Task: estimate the r2SCAN result for Ca4Ta3NbN8 (P2/m).
Answer: average volume per atom 12 Å³/atom

Q: What does r2SCAN+rVV10 give for OsAs2P2 (P21/c)?
A: The total magnetic moment per atom is 0.0 μB/atom.

Q: What does PBEsol give for Pr2Zn4AsSe3S2 (R3m)?
A: The bulk modulus B0 is 70 GPa.

Q: What does r2SCAN give for a BaNi3Ge2(0001) slab (P63/mmc) (nonmagnetic calculation)?
A: The electron work function is 2.1 eV.

Q: What does r2SCAN give for CuIn2S4 (Fd-3m)?
A: The average volume per atom is 21 Å³/atom.

Q: What does r2SCAN give for Bi2SeS2 (R-3m)?
A: The ΔHf is -0.4 eV/atom.

Q: What does r2SCAN+DMFT at 600 K with a fixed double counting give for Ti4Ta4Fe15Si9 (F-43m) (double counting: fixed, bands: r2scan, kelvin: 600)?
A: The relative resistivity variation (assumed scattering rate 1/τ → 0.1/τ) is 14 % and the κel (DMFT, PM phase, T = 600 K) is 3.4 W m-1 K-1.

Task: estimate the r2SCAN result for Na7Ca2Pd (Cmcm).
Answer: bulk modulus B0 11 GPa

Task: estimate the r2SCAN with the gap of HSE06, with independent particles result for SrLaTiN3 (C2/c).
Answer: film k at 532 nm 0.00 and refractive index n of the film at 532 nm 2.73

Task: estimate the derived from displacements and Berry phases for the dielectric response (r2SCAN+U) result for CuTa2O6 (P21/c).
Answer: ω_min of the polar optical modes 125 cm-1

Q: What does r2SCAN give for Cs3NdSb2O6 (P-3m1)?
A: The mass density is 5.27 g/cm³ and the decomposition energy ΔEd (compound minus competing phases) is -36 meV atom⁻¹.

Task: estimate the r2SCAN+rVV10 result for MgBe5Pd2Te8 (P-4m2).
Answer: total magnetic moment per atom 0.0 μB/atom

Q: What does r2SCAN give for CoRhAl6 (P31m)?
A: The bulk modulus B0 is 137 GPa.

Q: What does HSE06 give for AlSbO4 (Cmm2)?
A: The average volume per atom is 10 Å³/atom.

Q: What does r2SCAN+rVV10 give for the (112) surface of (SF3)(BF4) (I-4) (remark: perhaps lowered by a distortion)?
A: The E_surf is 0.1 J/m2.

Q: What does r2SCAN+rVV10 give for InSbS3 (R3m)?
A: The average volume per atom is 23 Å³/atom.